Calculated properties

[r2SCAN] Mg4GeSi (space group R-3m): volume = 21.4 Å³ per atom
[HSE06] Ag3SbSe2S2 (space group C2): volume = 26.2 Å³ per atom